{"compound": "brookite TiO2", "space_group": "Pbca", "system": "(210) surface, on: cation", "method": "r2SCAN+U", "E_ads(H2O) on a metal or metalloid ion [eV]": -1.19, "E_ads(NH3) on a metal or metalloid ion [eV]": -1.28, "relative energy of adsorption ΔEad(H2O) − ΔEad(NH3) at a surface metal or metalloid ion [eV]": 0.09}
{"compound": "cubic B6Co20Mn3", "space_group": "Fm-3m, cubic", "system": "point defect H_i", "method": "r2SCAN", "net cell magnetic moment change ΔM for one added H atom [μB]": -0.34, "net moment loss −ΔM on addition of one H atom [μB]": 0.34}
{"compound": "KTiON", "space_group": "Pca21", "method": "r2SCAN", "B0 [GPa]": 58}
{"compound": "monoclinic Hf4KN9Nb2", "space_group": "C2/m, monoclinic", "method": "r2SCAN", "density [g/cc]": 7.05, "cohesive energy [eV atom⁻¹]": 6.63}
{"compound": "N-melilite (N4O3Si3Y2)", "method": "an estimate of Ce³⁺'s light (r2SCAN+U ΔSCF and a learned potential's force constants)", "predicted Stokes shift ΔS of the Ce³⁺ activator [eV]": 0.23, "estimated FWHM of each of the two Ce³⁺ emission bands at room temperature [meV]": 208}
{"compound": "rhombohedral C7Sc4W4", "space_group": "R3m, rhombohedral", "method": "r2SCAN", "density [g/cc]": 9.36, "cohesive energy [eV atom⁻¹]": 7.21, "DOS at the Fermi level [per eV per atom]": 0.30}
{"compound": "orthorhombic AuO2Pd", "space_group": "Pmmm, orthorhombic", "method": "r2SCAN", "B0 [GPa]": 161}
{"compound": "orthorhombic Hf2N2O3Ti", "space_group": "Cmc21, orthorhombic", "method": "HSE06", "calculated Eg^dir [eV]": 3.65}
{"compound": "orthorhombic SiTi2(130) slab", "space_group": "Immm, orthorhombic", "method": "r2SCAN", "E_vac − EF [eV]": 4.09}
{"compound": "monoclinic C31F96P2S15", "space_group": "Pm, monoclinic", "method": "HSE06", "calculated E_gap [eV]": 1.53}
{"compound": "tetragonal N2Sc2Ta", "space_group": "P4/nmm, tetragonal", "method": "r2SCAN", "B0 [GPa]": 197}
{"compound": "triclinic Bi2Cr5O18(001) slab", "space_group": "P1, triclinic", "method": "r2SCAN+rVV10", "semilocal EA [eV]": 7.01, "semilocal ionization energy [eV]": 8.95}